First-principles data

With DFT-PBE, we obtain for Li2Zn2InSb [R3m, No. 160] a computed band gap of 0.00 eV.
With DFT-PBE, we obtain for TaV2CN2 [Amm2, No. 38] (at the lattice parameters of TaW2CN2) a computed band gap of 0.00 eV.